GGA-PBEsol run on Ti3Nb2 (I4/mmm) finished: elastic tensor component C33 = 194.4 GPa, elastic tensor component C44 = 15.18 GPa, ν_VRH = 0.415, longitudinal wave speed cL in a polycrystal = 5.120 km s⁻¹, vt (polycrystal) = 1.954 km s⁻¹, Debye temperature ΘD from the average sound velocity = 257.6 K; vs observed: Ti0.6Nb0.4 (alloy, Im-3m): Debye temperature = 224 K (calorimetric, read from smoothed curve through measured data, low-temperature specific heat)
GGA-PBEsol run on Tl2ZnSnSe4 (I-42m) finished: elastic tensor component C33 = 79.20 GPa, elastic tensor component C44 = 13.80 GPa, ν_VRH = 0.289, longitudinal wave speed cL in a polycrystal = 2.672 km s⁻¹, vt (polycrystal) = 1.455 km s⁻¹, Debye temperature ΘD from the average sound velocity = 162.9 K
SG4 run on Y4ZnAl3 (P4/mmm) finished: elastic tensor component C33 = 79.28 GPa, elastic tensor component C44 = 68.29 GPa, ν_VRH = 0.277
GGA-PBEsol run on SrPd4Si4 (I4/m) finished: elastic tensor component C33 = 284.5 GPa, elastic tensor component C44 = 30.19 GPa, ν_VRH = 0.344, longitudinal wave speed cL in a polycrystal = 5.177 km s⁻¹, vt (polycrystal) = 2.522 km s⁻¹, Debye temperature ΘD from the average sound velocity = 324.6 K
GGA-PBEsol run on RuIr8 (I4/mmm) finished: elastic tensor component C33 = 643.9 GPa, elastic tensor component C44 = 292.4 GPa, ν_VRH = 0.234, longitudinal wave speed cL in a polycrystal = 5.750 km s⁻¹, vt (polycrystal) = 3.389 km s⁻¹, Debye temperature ΘD from the average sound velocity = 464.3 K
GGA-PBEsol run on LaYGa2Al2 (P-3m1) finished: elastic tensor component C33 = 70.62 GPa, elastic tensor component C44 = 60.21 GPa, ν_VRH = 0.213, longitudinal wave speed cL in a polycrystal = 5.109 km s⁻¹, vt (polycrystal) = 3.085 km s⁻¹, Debye temperature ΘD from the average sound velocity = 361.4 K
GGA-PBEsol run on Ta5RhPt4 (P4/mmm) finished: elastic tensor component C33 = 472.6 GPa, elastic tensor component C44 = 159.3 GPa, ν_VRH = 0.301, longitudinal wave speed cL in a polycrystal = 4.797 km s⁻¹, vt (polycrystal) = 2.558 km s⁻¹, Debye temperature ΘD from the average sound velocity = 339.2 K
r²SCAN run on K2TeI4 (I4/mmm) finished: elastic tensor component C33 = 15.79 GPa, elastic tensor component C44 = 2.85 GPa, ν_VRH = 0.290, longitudinal wave speed cL in a polycrystal = 2.057 km s⁻¹, vt (polycrystal) = 1.119 km s⁻¹, Debye temperature ΘD from the average sound velocity = 104.4 K
GGA-PBEsol run on CaAu2AgAl2 (P-3m1) finished: elastic tensor component C33 = 61.73 GPa, elastic tensor component C44 = 34.68 GPa, ν_VRH = 0.293, longitudinal wave speed cL in a polycrystal = 3.730 km s⁻¹, vt (polycrystal) = 2.018 km s⁻¹, Debye temperature ΘD from the average sound velocity = 251.0 K
GGA-PBEsol run on Ga2AsBi (I-42d) finished: elastic tensor component C33 = 79.57 GPa, elastic tensor component C44 = 37.59 GPa, ν_VRH = 0.267
GGA-PBEsol run on Zr4WZn3 (P4/mmm) finished: elastic tensor component C33 = 150.2 GPa, elastic tensor component C44 = 64.49 GPa, ν_VRH = 0.321, longitudinal wave speed cL in a polycrystal = 4.756 km s⁻¹, vt (polycrystal) = 2.443 km s⁻¹, Debye temperature ΘD from the average sound velocity = 310.5 K
r²SCAN run on LaNiPt3Ga6 (P-6m2) finished: elastic tensor component C33 = 183.7 GPa, elastic tensor component C44 = 60.62 GPa, ν_VRH = 0.343, longitudinal wave speed cL in a polycrystal = 4.332 km s⁻¹, vt (polycrystal) = 2.119 km s⁻¹, Debye temperature ΘD from the average sound velocity = 277.6 K
GGA-PBEsol run on Sc6MoAs2 (P-62m) finished: elastic tensor component C33 = 115.6 GPa, elastic tensor component C44 = 64.05 GPa, ν_VRH = 0.268, longitudinal wave speed cL in a polycrystal = 5.564 km s⁻¹, vt (polycrystal) = 3.133 km s⁻¹, Debye temperature ΘD from the average sound velocity = 382.6 K
GGA-PBEsol run on BaCaZn2Ge2 (P-3m1) finished: elastic tensor component C33 = 33.56 GPa, elastic tensor component C44 = 42.32 GPa, ν_VRH = 0.200, longitudinal wave speed cL in a polycrystal = 3.982 km s⁻¹, vt (polycrystal) = 2.438 km s⁻¹, Debye temperature ΘD from the average sound velocity = 279.4 K
GGA-PBEsol run on Nb4W3Mo2 (P-3m1) finished: elastic tensor component C33 = 353.1 GPa, elastic tensor component C44 = 117.3 GPa, ν_VRH = 0.323, longitudinal wave speed cL in a polycrystal = 5.495 km s⁻¹, vt (polycrystal) = 2.809 km s⁻¹, Debye temperature ΘD from the average sound velocity = 369.3 K
GGA-PBEsol run on GaAl2N2P (P3m1) finished: elastic tensor component C33 = 269.4 GPa, elastic tensor component C44 = 51.73 GPa, ν_VRH = 0.292, hardness (Vickers, empirical estimate) = 9.836 GPa